First-principles data

RaAg2MnV2O8 in No. 147 was studied in Boltzmann equation in r²SCAN+U, where its coherence fraction κC/κL at 300 K (r2SCAN+U, BTE) equals 33.71 % and its mode-averaged phonon linewidth normalized by frequency at 300 K in r2SCAN with a Hubbard U correction equals 6.6 %.
Within r²SCAN+U, Cu2MgSiO5 in No. 12 is found to have a crystallographic density Dx of 4.22 g/cm3 and a decomposition energy (negative if stable) of 26 meV/atom.
Within HSE06, Ag2Ta4O11 in No. 167 is found to have a net spin moment of 0.00 μB per atom.
ScMg2Sn in No. 139 was studied in r²SCAN+rVV10, from the optical spectrum, where its plasma frequency of the conduction electrons equals 5.18 eV.